Formula & Case & Method & Remark & Result \\
\hline
α-cristobalite SiO$_2$(101) with 4.9 Q³ silanols/nm² & O atom (in C12H14O3Y; bonded to 2 O) of the adsorbed product of the step O-Y(MeCp)2* + O3 → O-Y(MeCp)(MeCpO3)* (earlier: Y(MeCp)3 binds at O-H and loses MeCp as MeCpH), coverage 0.61 per nm² & PBEsol ΔSCF on r2SCAN+rVV10 geometries & its lab check passed, but had no case like this; the product may have lower forms; less sure, as electrons probably drifted into a level that the hole pulls down & O 1s core-level binding energy (CLBE, from the surface's pre-adsorption vacuum level, aligned to one measured peak) 539.86 eV; O 1s BE shift from the substrate signal 1.92 eV \\
non-crystalline Al$_2$O$_3$ carrying 7.2 OH per nm² of surface & surface O atom (bonded to Al, and to Ti of the adsorbate; 0.1 Å below the adsorbate-free surface's top heavy atom) beside the adsorbed product of the step O-H* + TiCl4 → O-TiCl3* + HCl, coverage 0.90 per nm² & HSE06 ΔSCF on r2SCAN+rVV10 geometries & its lab check passed, but had no case like this; one small patch, and a learned potential made the glass; the surface is metastable, as it has a lower form; the product may have lower forms & O 1s core-level binding energy (CLBE, from the surface's pre-adsorption vacuum level, aligned to one measured peak) 536.00 eV; O 1s BE shift from the substrate signal 0.01 eV \\
aminated monoclinic HfO2(001), with 3.8 bridging NH2 and 3.8 bridging OH per nm² & O atom (bonded to H and O, and to Hf of the surface) of intact adsorbed H2O2, coverage 0.95 per nm² & HSE06 ΔSCF on r2SCAN+rVV10 geometries & its lab check passed, but had no case like this; the surface is metastable, as it has a lower form; less sure, as electrons probably drifted into a level that the hole pulls down & O 1s core-level binding energy (CLBE, from the surface's pre-adsorption vacuum level, aligned to one measured peak) 538.92 eV; O 1s BE shift from the substrate signal 4.22 eV \\
clean AlN(10$\bar{1}$0) & O atom (bonded to N, and to Al of the surface) of intact adsorbed N2O, coverage 1.08 per nm² & PBEsol ΔSCF on r2SCAN+rVV10 geometries & its lab check passed, but had no case like this & O 1s core-level binding energy (CLBE, from the surface's pre-adsorption vacuum level, aligned to one measured peak) 536.62 eV \\
amorphous Al$_2$O$_3$ sandwiched between TaN(001) electrodes with 4.8 additional O atoms/nm² & O atom (bonded to 1 Si at 1.72 Å and 2 Al at 1.84 Å; bonded to the added Si; 3.9 Å into the amorphous Al2O3 from the electrode's outer plane) at Si on Al's site (2.9 Å into the amorphous Al2O3 from the electrode's outer plane) in a stack & r2SCAN ΔSCF & atoms' shifts narrowly missed their lab check; one small model of the interface; the stack has a lower, rebuilt form; the oxide's binding energies are probably too high & O 1s BE (vs. E$_F$, calibrated to one measured line) 533.38 eV \\
hydroxylated (001) surface of anatase TiO$_2$ with 4.7 terminal OH groups per nm² & surface O atom (bonded to Ti, and to Ti of the adsorbate; 0.1 Å above the adsorbate-free surface's top heavy atom) beside the adsorbed product of the step O-TiF3* + H2O → O-TiF2(OH)* + HF (earlier: TiF4 binds at O-H and loses F as HF), coverage 0.78 per nm² & r2SCAN ΔSCF on r2SCAN+rVV10 geometries & its lab check passed, but had no case like this; the real surface's full reconstruction is left out; the product may have lower forms & O 1s core-level binding energy (CLBE, from the surface's pre-adsorption vacuum level, aligned to one measured peak) 535.82 eV; O 1s BE shift from the substrate signal 0.17 eV; initial-state contribution to the O 1s core-level shift relative to the substrate peak -0.21 eV; O 1s core-level shift from the substrate line (final-state part only) 0.38 eV \\
bare Si0.5Ge0.5(100), with buckled dimers (p(2×2)) & O atom (bonded to 2 H, and to Si of the surface) of intact adsorbed H2O, coverage 0.82 per nm² & HSE06 ΔSCF on r2SCAN+rVV10 geometries & one random arrangement of the alloy & O 1s core-level binding energy (CLBE, from the surface's pre-adsorption vacuum level, aligned to one measured peak) 539.85 eV \\
surface-hydroxylated m-ZrO$_2$($\bar{1}$11) (4.5 OH_br/nm²) & surface O atom (bonded to 3 Zr, and to Mg of the adsorbate; 0.8 Å below the adsorbate-free surface's top heavy atom) beside intact adsorbed MgCp2, coverage 0.75 per nm² & r2SCAN ΔSCF on r2SCAN+rVV10 geometries & its lab check passed, but had no case like this; partly dissociated, with a bond stretched by over 18%; a bond of the surface opens & O 1s core-level binding energy (CLBE, from the surface's pre-adsorption vacuum level, aligned to one measured peak) 534.43 eV; O 1s BE shift from the substrate signal -0.23 eV; initial-state contribution to the O 1s core-level shift relative to the substrate peak -0.21 eV; O 1s core-level shift from the substrate line (final-state part only) -0.02 eV \\
clean TiN(100) & O atom (bonded to C and Si, and to Ti of the surface; O-C 1.41 Å, O-Si 1.83 Å, O-surface Ti 2.07 Å; one of 2 alike) of intact adsorbed Si(nPr)(OMe)3, coverage 0.56 per nm² & RPBE ΔSCF on r2SCAN+rVV10 geometries & its lab check passed, but had no case like this; the hole is probably overscreened in this small cell & O 1s binding energy (referenced to the Fermi level, calibrated to one measured line) 532.63 eV \\
fluorinated bixbyite Y$_2$O$_3$(111) at a bridging F coverage of 3.1 nm⁻² & surface O atom (bonded to H and 3 Y; 0.7 Å below the adsorbate-free surface's top heavy atom) beside reacted hexafluoroacetylacetone (enol) (split into C5HF6O2 (on Y) and H (on O)), coverage 0.52 per nm² & PBEsol ΔSCF on r2SCAN+rVV10 geometries & its lab check passed, but had no case like this; other products may be lower & O 1s core-level binding energy (CLBE, from the surface's pre-adsorption vacuum level, aligned to one measured peak) 536.55 eV; O 1s BE shift from the substrate signal 2.33 eV \\
epitaxial Al$_{0.25}$Ga$_{0.75}$N on GaN(0001) with no misfit strain relaxation & added O atom (bonded to 4 Ga at 2.03 to 2.06 Å; 1.6 Å into the GaN from the interface at the Ga face (0001) of GaN) at an N vacancy with added O (charge +1; 1.6 Å into the GaN from the interface at the Ga face (0001) of GaN) in a stack & r2SCAN ΔSCF on HSE06 geometries & atoms' shifts narrowly missed their lab check; one small model of the interface; the alloy is an ordered stand-in & O 1s BE referenced to the GaN VBM (calibrated to a single experimental peak) 530.82 eV \\
adsorbate-free Cu (111) facet & O atom (in C11H10Co2O5; bonded to C; O-C 1.14 Å) of the adsorbed product of the step CCTBA → CO* + C11H10Co2O5* (CCTBA dissociates at its Co-C bond), coverage 1.14 per nm² & r2SCAN ΔSCF on r2SCAN+rVV10 geometries & its lab check passed, but had no case like this; the product may have lower forms; a charge-transfer final state, so the main line may lie higher & O 1s binding energy (referenced to the Fermi level, calibrated to one measured line) 533.10 eV \\
fluorinated wurtzite ZnO(10$\bar{1}$0) (F coverage 11.9 nm⁻²) & O atom (bonded to Ru; one of 3 alike) of intact adsorbed RuO4, coverage 0.75 per nm² & r2SCAN ΔSCF on r2SCAN+rVV10 geometries & its lab check passed, but had no case like this; the surface is metastable, as it has a lower form; less sure, as electrons probably drifted into a level that the hole pulls down & O 1s core-level binding energy (CLBE, from the surface's pre-adsorption vacuum level, aligned to one measured peak) 538.10 eV; O 1s BE shift from the substrate signal 0.93 eV; O 1s core-level shift from the substrate line (final-state part only) -1.02 eV \\
hydroxylated rutile-phase SnO$_2$(110) with 4.7 on-top OH and 4.7 bridging OH per square nanometre & surface O atom (bonded to Sn, and to Sn of the adsorbate; accepting an H bond from O; level with the adsorbate-free surface's top heavy atom) beside the adsorbed product of the step (O)2Sn(NMe2)2* + H2O → (O)2Sn(NMe2)(OH)* + HNMe2 (earlier: Sn(NMe2)4 binds at O-H and loses NMe2 as HNMe2, then the grafted group loses NMe2 as HNMe2 to another O-H), coverage 0.78 per nm² & r2SCAN ΔSCF on r2SCAN+rVV10 geometries & its lab check passed, but had no case like this; one NMe2 had taken a further hydrogen beforehand, which the equation doesn't show; the product may have lower forms & O 1s core-level binding energy (CLBE, from the surface's pre-adsorption vacuum level, aligned to one measured peak) 535.31 eV; O 1s BE shift from the substrate signal -0.69 eV; initial-state contribution to the O 1s core-level shift relative to the substrate peak -0.83 eV; O 1s core-level shift from the substrate line (final-state part only) 0.14 eV \\
non-crystalline Ta$_2$O$_5$ carrying 4.7 OH per nm² of surface & surface O atom (bonded to 2 Ta, and to Al of the adsorbate; 1.7 Å below the adsorbate-free surface's top heavy atom) beside the adsorbed product of the step O-H* + AlMe2(OiPr) → O-AlMe(OiPr)* + CH4, coverage 0.79 per nm² & r2SCAN ΔSCF on r2SCAN+rVV10 geometries & its lab check passed, but had no case like this; one small patch, and a learned potential made the glass; the surface is metastable, as it has a lower form; the product may have lower forms & O 1s core-level binding energy (CLBE, from the surface's pre-adsorption vacuum level, aligned to one measured peak) 535.40 eV; O 1s BE shift from the substrate signal 0.17 eV; initial-state contribution to the O 1s core-level shift relative to the substrate peak -0.22 eV; O 1s core-level shift from the substrate line (final-state part only) 0.39 eV \\
bare W(110) & O atom (bonded to O) of intact adsorbed O2, coverage 0.88 per nm² & RPBE ΔSCF on r2SCAN+rVV10 geometries & its lab check passed, but had no case like this; at best metastable, as a reacted form is lower & O 1s binding energy (referenced to the Fermi level, calibrated to one measured line) 530.32 eV \\
hydroxylated (0001) slab of hexagonal La$_2$O$_3$ (OH coverage: 10.0 nm⁻²) & surface O atom (bonded to 3 La, and to Al of the adsorbate; 0.8 Å below the adsorbate-free surface's top heavy atom) beside the adsorbed product of the step O-AlEt2* + H2O → O-AlEt(OH)* + C2H6 (earlier: AlEt3 monomer binds at O-H and loses Et as C2H6), coverage 0.83 per nm² & HSE06 ΔSCF on r2SCAN+rVV10 geometries & its lab check passed, but had no case like this; one of several forms of this termination; the surface is metastable, as it has a lower form; the product may have lower forms; a little less sure, as it converged slowly & O 1s core-level binding energy (CLBE, from the surface's pre-adsorption vacuum level, aligned to one measured peak) 532.83 eV \\
m-phase HfO$_2$(010) film between TiN(001) contacts & O atom (bonded to 1 Al at 1.77 Å, 1 Hf at 1.99 Å and 1 Ti at 2.04 Å; bonded to the added Al; 2.0 Å into the monoclinic HfO2(010) from the electrode's outer plane) at Al on Hf's site (3.3 Å into the monoclinic HfO2(010) from the electrode's outer plane) in a stack & PBEsol ΔSCF on r2SCAN geometries & atoms' shifts narrowly missed their lab check; one small model of the interface; the stack has a lower, rebuilt form; the oxide's binding energies are probably too high & O 1s BE (vs. E$_F$, calibrated to one measured line) 530.77 eV \\
Si$_3$N$_4$(0001) (β phase, NH$_2$: 6.0 nm⁻², NH: 6.0 nm⁻²) & O atom (in a molecule with no bond to the surface; bonded to C and Si; one of 3 alike) of intact adsorbed Si(nPr)(OMe)3, coverage 0.67 per nm² & PBEsol ΔSCF on r2SCAN+rVV10 geometries & its lab check passed, but had no case like this & O 1s core-level binding energy (CLBE, from the surface's pre-adsorption vacuum level, aligned to one measured peak) 537.44 eV \\
amorphous InGaZnO4 with 6.9 OH per nm² & surface O atom (bonded to Ga, and to Zr of the adsorbate; 0.1 Å above the adsorbate-free surface's top heavy atom) beside the adsorbed product of the step O-H* + O-Zr(NEtMe)3* → (O)2Zr(NEtMe)2* + HNEtMe (earlier: Zr(NEtMe)4 binds at O-H and loses NEtMe as HNEtMe), coverage 0.86 per nm² & r2SCAN ΔSCF on r2SCAN+rVV10 geometries & its lab check passed, but had no case like this; one small patch, and a learned potential made the glass; the surface is metastable, as it has a lower form; the product may have lower forms & O 1s core-level binding energy (CLBE, from the surface's pre-adsorption vacuum level, aligned to one measured peak) 535.04 eV; O 1s BE shift from the substrate signal 0.49 eV; initial-state contribution to the O 1s core-level shift relative to the substrate peak 0.02 eV; O 1s core-level shift from the substrate line (final-state part only) 0.47 eV \\
adsorbate-free Pt (111) facet & O atom (bonded to C, and to Pt of the surface; accepting an H bond from O) of intact adsorbed hexafluoroacetylacetone (enol), coverage 0.94 per nm² & r2SCAN ΔSCF on r2SCAN+rVV10 geometries & its lab check passed, but had no case like this & O 1s binding energy (referenced to the Fermi level, calibrated to one measured line) 530.22 eV \\
clean β-Ga$_2$O$_3$(010) slab & surface O atom (bonded to Mo of the adsorbate; 0.1 Å above the adsorbate-free surface's top heavy atom) beside intact adsorbed MoF6, coverage 0.73 per nm² & r2SCAN ΔSCF on r2SCAN+rVV10 geometries & its lab check passed, but had no case like this; the surface is metastable, as it has a lower form; partly dissociated, with a bond stretched by over 18%; at best metastable, as a reacted form is lower; a bond of the surface opens; less sure, as electrons probably drifted into a level that the hole pulls down & O 1s core-level binding energy (CLBE, from the surface's pre-adsorption vacuum level, aligned to one measured peak) 537.08 eV; O 1s BE shift from the substrate signal 0.74 eV; O 1s core-level shift from the substrate line (final-state part only) -0.36 eV \\
adsorbate-free Ta (110) facet & O atom (bonded to H and C, and to 2 Ta of the surface) of intact adsorbed acetic acid, coverage 0.81 per nm² & RPBE ΔSCF on r2SCAN+rVV10 geometries & at best metastable, as a reacted form is lower & O 1s binding energy (referenced to the Fermi level, calibrated to one measured line) 534.10 eV \\
adsorbate-free Pd (111) facet & O atom (bonded to C, and to Pd of the surface; accepting an H bond from O) of intact adsorbed acetylacetone (enol), coverage 0.95 per nm² & r2SCAN ΔSCF on r2SCAN+rVV10 geometries & its lab check passed, but had no case like this & O 1s binding energy (referenced to the Fermi level, calibrated to one measured line) 530.29 eV \\
ruthenium (0001) bearing a complete H adlayer in the fcc positions & O atom (bonded to S) of intact adsorbed SO2, coverage 0.99 per nm² & RPBE ΔSCF on r2SCAN+rVV10 geometries & a bond of the surface opens & O 1s binding energy (referenced to the Fermi level, calibrated to one measured line) 530.08 eV \\
O(2×1)/Mo(110) with threefold-hollow adsorption at θ_O = 0.5 & O atom (in C9H21O3Ti; bonded to C and Ti; one of 2 alike) of reacted Ti(OiPr)4 (split into C9H21O3Ti (on Mo and O) and C3H7O (on Mo)), coverage 0.55 per nm² & r2SCAN ΔSCF on r2SCAN+rVV10 geometries & its lab check passed, but had no case like this; other products may be lower & O 1s binding energy (referenced to the Fermi level, calibrated to one measured line) 530.92 eV \\
bare Ag(111) & O atom (in ClMoO2; bonded to Mo) of the adsorbed product of the step MoO2Cl2 → MoO2Cl* + Cl*, coverage 0.87 per nm² & r2SCAN ΔSCF on r2SCAN+rVV10 geometries & its lab check passed, but had no case like this; the product may have lower forms & O 1s binding energy (referenced to the Fermi level, calibrated to one measured line) 529.97 eV \\
GaAs(110), with one OH on each top Ga and one H on each top As & surface O atom (bonded to Ga, and to In of the adsorbate; level with the adsorbate-free surface's top heavy atom) beside the adsorbed product of the step O-H* + InMe3 → O-InMe2* + CH4, coverage 0.74 per nm² & HSE06 ΔSCF on r2SCAN+rVV10 geometries & its lab check passed, but had no case like this; the surface is metastable, as it has a lower form; the product may have lower forms & O 1s core-level binding energy (CLBE, from the surface's pre-adsorption vacuum level, aligned to one measured peak) 533.47 eV \\
fluorinated bixbyite In$_2$O$_3$(111) at a bridging F coverage of 3.4 nm⁻² & O atom (in C5HF6O2; bonded to C, and to In of the surface; one of 2 alike) of reacted hexafluoroacetylacetone (enol) (split into C5HF6O2 (on In) and H (on O)), coverage 0.56 per nm² & PBEsol ΔSCF on r2SCAN+rVV10 geometries & its lab check passed, but had no case like this; other products may be lower & O 1s core-level binding energy (CLBE, from the surface's pre-adsorption vacuum level, aligned to one measured peak) 537.66 eV; O 1s BE shift from the substrate signal 2.08 eV \\